First-principles data

GeS$_{2}$ in non-crystalline form, one triplet O2 molecule, at one cell's bottleneck, centred 2.42 Å from the nearest atom of the undisturbed glass, closest contact O to S 2.88 Å by r2SCAN+rVV10 (remark: not checked against measurements; a learned potential made the glass; the search can miss sites where the gas takes an electron or reacts; one of the path's saddles is unconfirmed, so the barrier may be too low) → activation energy of permeability (peak of the lowest-barrier path across the glass, gas-phase reference) 0.38 eV, activation energy for diffusion, from the most stable site to the top of the easiest path through the glass 0.64 eV, zero-point contribution to the permeation barrier 0.04 eV
MgSiO$_{3}$ in non-crystalline form, one Ar atom, at one cell's bottleneck, in a ring of 3 Mg, 3 Si and 6 O atoms, centred 2.03 Å from the nearest atom of the undisturbed glass, closest contact Ar to O 2.45 Å by PBE0-D3(BJ) on r2SCAN+rVV10 geometries (remark: not checked against measurements; a learned potential made the glass; bonds of the glass change; one of the path's saddles is unconfirmed, so the barrier may be too low; a lower path may be missing) → activation energy of permeability (peak of the lowest-barrier path across the glass, gas-phase reference) 3.16 eV, activation energy for diffusion, from the most stable site to the top of the easiest path through the glass 2.75 eV
GeSe$_{2}$ in non-crystalline form, one CO2 molecule, at one cell's bottleneck, centred 2.28 Å from the nearest atom of the undisturbed glass, closest contact O to Se 3.00 Å by rev-vdW-DF2 on r2SCAN+rVV10 geometries (remark: not checked against measurements; a learned potential made the glass) → activation energy of permeability (peak of the lowest-barrier path across the glass, gas-phase reference) 0.43 eV, activation energy for diffusion, from the most stable site to the top of the easiest path through the glass 0.81 eV
As$_{2}$Se$_{3}$ in non-crystalline form, one He atom, at one cell's bottleneck, centred 2.47 Å from the nearest atom of the undisturbed glass, closest contact He to As 2.77 Å by r2SCAN+rVV10 (remark: not checked against measurements; a learned potential made the glass) → activation energy of permeability (peak of the lowest-barrier path across the glass, gas-phase reference) 0.33 eV, activation energy for diffusion, from the most stable site to the top of the easiest path through the glass 0.34 eV, zero-point contribution to the permeation barrier 0.04 eV